ZnO, Sn incorporated on the Zn sublattice, charge +1, spin 1/2, about C3v symmetry, nucleus: Zn with 4 O at 1.94 to 2.04 Å, 3.32 Å from the atom with the most spin, mean of 6 alike / HSE06 (remark: probably depends on the cell's size; the isotropic part lacks core polarization) / principal component of A(⁶⁷Zn) with the smallest absolute value: 18.4 MHz / intermediate-magnitude principal value of the ⁶⁷Zn hyperfine tensor: 18.4 MHz / largest-magnitude principal value of the ⁶⁷Zn hyperfine tensor: 19.2 MHz